Computed values

the reaction NH2* + O* → NH* + OH* on Al-terminated NiAl(100) / harmonic transition-state theory on optB88-vdW//rev-vdW-DF2 (remark: the same calculation in rev-vdW-DF2 missed its lab check on barriers) / log10 of the forward rate constant in site⁻¹ s⁻¹ at 200 °C and unit coverages: -0.2 / log10 of the forward rate constant in site⁻¹ s⁻¹ at 300 °C and unit coverages: 2.1 / log10 of the forward rate constant in site⁻¹ s⁻¹ at 400 °C and unit coverages: 3.7 / log10 kb (s⁻¹ per site, unit coverages) at 300 °C: 8.4
reaction Ir(acac)3* → Ir(acac)2* + acac* on Ir(111) precovered with 3.7 CH3 per nm², 1.61 nm² cell, acac: acetylacetonate / harmonic transition-state theory on RPBE//rev-vdW-DF2 (remark: DFT didn't follow the whole path; may be too fast, as any rise to the separated fragments isn't counted; the reactant is unbound in this method, so this means little) / log10 kf(200 °C) in s⁻¹: -5.3 / log10 kf(300 °C) in s⁻¹: -2.0 / log10 kf(400 °C) in s⁻¹: 0.3
the reaction NH3* → NH2* + H* on Rh(111) precovered with 11.9 F per nm², 1.01 nm² cell / harmonic transition-state theory on optB88-vdW//rev-vdW-DF2 (remark: the same calculation in rev-vdW-DF2 missed its lab check on clean surfaces' barriers) / log10 kf(200 °C) in s⁻¹: -14.4 / log10 kf(300 °C) in s⁻¹: -9.6 / log10 kf(400 °C) in s⁻¹: -6.2
reaction Al(CH3)3* → Al(CH3)2* + CH3* on Al-terminated θ-CuAl2(001) precovered with 1.1 iPr-amd per nm², 1.83 nm² cell, iPr-amd: N,N'-diisopropylacetamidinate / harmonic transition-state theory on RPBE//rev-vdW-DF2 (remark: the reactant is unbound in this method, so this means little) / log10 kf(200 °C) in s⁻¹: 9.0 / log10 kf(300 °C) in s⁻¹: 9.5 / log10 kf(400 °C) in s⁻¹: 9.9
reaction MoH2Cp2* + H* → MoH2(Cp)* + CpH* on Mo(321) / harmonic transition-state theory on RPBE//rev-vdW-DF2 (remark: an adsorbate's ring lies on the surface, and has nearly left its metal; only an estimate, as no saddle converged) / log10 of the forward rate constant in site⁻¹ s⁻¹ at 200 °C and unit coverages: -7.7 / log10 of the forward rate constant in site⁻¹ s⁻¹ at 300 °C and unit coverages: -4.2 / log10 of the forward rate constant in site⁻¹ s⁻¹ at 400 °C and unit coverages: -1.8
elementary step CH3C(O)CHCCH2* → CH2CCHC(CH2)O* + H* at the Al/Ru-terminated (110) surface of RuAl / harmonic transition-state theory on rev-vdW-DF2 (remark: this method missed its lab check on barriers) / log10 kf(200 °C) in s⁻¹: 8.1 / log10 kf(300 °C) in s⁻¹: 8.8 / log10 kf(400 °C) in s⁻¹: 9.4 / log10 kb (s⁻¹ per site, unit coverages) at 300 °C: 7.6 / log10 of the probability of reaction per surface impingement from the gas at 300 °C: 0.0
the reaction SiCl4* → SiCl3* + Cl* on Si-terminated Mo3Si(110) precovered with 8.9 O per nm², 1.35 nm² cell / harmonic transition-state theory on r²SCAN+rVV10//rev-vdW-DF2 (remark: the same calculation in rev-vdW-DF2 missed its lab check on clean surfaces' barriers; the layer has a lower arrangement that the search missed; the layer rearranges into a higher form than its reference, and a lower one may exist) / log10 kf(200 °C) in s⁻¹: -1.7 / log10 kf(300 °C) in s⁻¹: 0.7 / log10 kf(400 °C) in s⁻¹: 2.4 / decadic logarithm of the reactive sticking coefficient at 300 °C in the absence of blocking by the layer: -10.9
the reaction Al(C2H5)(Cp)* → Al(Cp)* + C2H5* on Al/Cu-terminated η2-CuAl(001) (axes b < c < a) / harmonic transition-state theory on optB88-vdW//rev-vdW-DF2 (remark: the same calculation in rev-vdW-DF2 missed its lab check on barriers) / log10 kf(200 °C) in s⁻¹: 9.4 / log10 kf(300 °C) in s⁻¹: 10.2 / log10 kf(400 °C) in s⁻¹: 10.7 / log10 kb (s⁻¹ per site, unit coverages) at 300 °C: 8.1
reaction Pt(CH3)3(Cp)* → Pt(CH2)(CH3)2(Cp)* + H* on Si-terminated PtSi(011) (axes b < a < c) precovered with 2.5 H per nm², slab cell with a surface area of 1.58 nm² / harmonic transition-state theory on rev-vdW-DF2 (remark: this method missed its lab check on clean surfaces' barriers; may be too fast, as any rise to the separated fragments isn't counted) / log10 kf(200 °C) in s⁻¹: 2.4 / log10 kf(300 °C) in s⁻¹: 4.0 / log10 kf(400 °C) in s⁻¹: 5.2
the reaction cyclo[CH(SiI)CHCHCHCH]* → cyclo[CH(Si)CHCHCHCH]* + I* on Ni/Si-terminated NiSi(010) (axes b < a < c) / harmonic transition-state theory on RPBE//rev-vdW-DF2 (remark: the saddle has no imaginary mode on a rigid slab) / log10 kf(200 °C) in s⁻¹: 7.7 / log10 kf(300 °C) in s⁻¹: 8.6 / log10 kf(400 °C) in s⁻¹: 9.2 / log10 kb (s⁻¹ per site, unit coverages) at 300 °C: 9.1
reaction Hf(N(CH3)2)3(NH)* → Hf(N(CH3)2)3N* + H* on Hf/N-terminated HfN(100) / harmonic transition-state theory on r²SCAN+rVV10//rev-vdW-DF2 (remark: the same calculation in rev-vdW-DF2 missed its lab check on barriers) / log10 kf(200 °C) in s⁻¹: -3.7 / log10 kf(300 °C) in s⁻¹: -0.9 / log10 kf(400 °C) in s⁻¹: 1.1 / log10 kb (s⁻¹ per site, unit coverages) at 300 °C: -1.4
the reaction CH3NC(CH3)O* + O* → CH3C(O)NCH2* + OH* on Ni(111) / harmonic transition-state theory on rev-vdW-DF2 (remark: this method missed its lab check on barriers; the program warned about an electronic state) / log10 of the forward rate constant in site⁻¹ s⁻¹ at 200 °C and unit coverages: -1.3 / log10 of the forward rate constant in site⁻¹ s⁻¹ at 300 °C and unit coverages: 1.1 / log10 of the forward rate constant in site⁻¹ s⁻¹ at 400 °C and unit coverages: 2.8 / log10 kb (s⁻¹ per site, unit coverages) at 300 °C: 2.9
CH3C(O)O + O → CH2C(O)O + OH reaction with all species adsorbed on Pt(111) / harmonic transition-state theory on optB88-vdW//rev-vdW-DF2 (remark: the same calculation in rev-vdW-DF2 missed its lab check on barriers) / log10 of the forward rate constant in site⁻¹ s⁻¹ at 200 °C and unit coverages: -5.8 / log10 of the forward rate constant in site⁻¹ s⁻¹ at 300 °C and unit coverages: -2.6 / log10 of the forward rate constant in site⁻¹ s⁻¹ at 400 °C and unit coverages: -0.4 / log10 kb (s⁻¹ per site, unit coverages) at 300 °C: 4.1
reaction Ru(Me-amd)2(CO)2* → Ru(Me-amd)2(CO)* + CO* on Ru(0001) precovered with 4.4 C2H5 per nm², 1.59 nm² cell, Me-amd: N,N'-dimethylacetamidinate / harmonic transition-state theory on rev-vdW-DF2 (remark: this method missed its lab check on clean surfaces' barriers; the layer rearranges into a higher form than its reference, and a lower one may exist; the barrier may be too high, as the path starts above the reactants' lowest state; the search may have missed a lower arrangement of the layer; may be too fast, as any rise to the separated fragments isn't counted) / log10 kf(200 °C) in s⁻¹: 6.1 / log10 kf(300 °C) in s⁻¹: 7.3 / log10 kf(400 °C) in s⁻¹: 8.1
the reaction AlCl3* → AlCl2* + Cl* on Al-terminated Al3Ti(110) precovered with 17.1 Al per nm², 1.4 nm² cell / harmonic transition-state theory on rev-vdW-DF2 (remark: this method missed its lab check on clean surfaces' barriers; the surface itself rearranges; may be too fast, as any rise to the separated fragments isn't counted) / log10 kf(200 °C) in s⁻¹: 11.4 / log10 kf(300 °C) in s⁻¹: 11.6 / log10 kf(400 °C) in s⁻¹: 11.8
reaction MoBr* + H* → Mo* + HBr* on Si-terminated hexagonal MoSi2(10-11) / harmonic transition-state theory on r²SCAN+rVV10//rev-vdW-DF2 (remark: the same calculation in rev-vdW-DF2 missed its lab check on barriers; the saddle is mainly another motion than the bond's breaking) / log10 of the forward rate constant in site⁻¹ s⁻¹ at 200 °C and unit coverages: -15.0 / log10 of the forward rate constant in site⁻¹ s⁻¹ at 300 °C and unit coverages: -9.7 / log10 of the forward rate constant in site⁻¹ s⁻¹ at 400 °C and unit coverages: -6.0 / log10 kb (s⁻¹ per site, unit coverages) at 300 °C: 13.1